Simulation summary

At the rev-vdW-DF2//r2SCAN+rVV10 level, Pt(MeCp)Me3 adsorbed on bare wurtzite ZnO(10-10) (coverage 0.75 per nm², intact) (remark: not checked against measurements; partly dissociated, with a bond stretched by over 18%) shows an adsorption energy (negative if bound) of -1.04 eV. According to RPBE//rev-vdW-DF2, SiH3N(CH3)2 adsorbed on Si-terminated C54-TiSi2(111) precovered with 8.8 Br per nm² (1.36 nm² cell) (remark: the same calculation in rev-vdW-DF2 missed its lab check on clean surfaces; the surface itself rearranges; an adsorbed state may be short-lived; it may split as it lands; the layer has a lower arrangement that the search missed; may include a further rebuilding of the surface; the layer is metastable) has an adsorption energy (negative if bound) of 0.21 eV.